When Sr3N2 [Ia-3, no. 206] is calculated with HSE06 hybrid DFT, the theoretical band gap is 1.2 eV.
We ran r2SCAN meta-GGA on half-Heusler LiMgP [F-43m] and found that its modulus of rigidity is 47 GPa and its elastic modulus (E) is 110 GPa.